DFT results

Within r2SCAN+rVV10, the reaction PH2C(CH3)3(g) → PHC(CH3)3* + H* (dissociative adsorption) at the two atoms of one dimer (bare As and bare As) on clean β2(2×4) reconstruction of GaAs(001) (dimer in the top layer, surface cell of 2.55 nm²) is found to have a zero-point correction to the transition-state energy (relative to the separated reactants) of -0.03 eV and a zero-point correction to the reaction energy (from the separated reactants to the product) of -0.01 eV.

the reaction Al(acac)I2* → AlI2* + acac* on Al/Cu-terminated θ-CuAl2(101) (acac: acetylacetonate) was studied in optB88-vdW//rev-vdW-DF2 (remark: the same calculation in rev-vdW-DF2 missed its lab check; the path may rise further; only an estimate, as no saddle converged), where its activation barrier from the adsorbed reactant equals 0.21 eV and its energy of the transition state relative to the gas-phase reactant equals -1.09 eV.